DFT results

crystal & system & theory & remark & ⁶³Cu quadrupole coupling constant C$_Q$ [MHz] \\
\hline
3C-carborundum & Cu$_{\mathrm{Si}}$, 3C polytype, charge 0, spin 3/2, about Td symmetry, nucleus: Cu with 4 C at 2.01 Å, part of the defect and with the most spin & PBEsol on HSE06 geometries & not checked against measurements & 0.00 \\